First-principles data

formula, space group, case, method, result
Ba2Sr2AsPH2, P21, wavelength: 1550, "HSE06 with independent particles, at long wavelengths", "n(0) (HSE06, IPA) 2.48; zero-frequency IPA birefringence from the HSE06 band structure 0.069"
rhombohedral ZnAs2Cl2, "R-3m, No. 166", (11-20) facet, r2SCAN+rVV10, surface energy per unit area 0.6 J m-2
trigonal Ti2Nb2C3Cl2, "P-3m1, No. 164", -, anisotropic Eliashberg theory in PBEsol, anisotropic Eliashberg Tc 1.8 K
InNbBr6, P312, -, r2SCAN+rVV10, magnetic moment per atom 0.0 μB/atom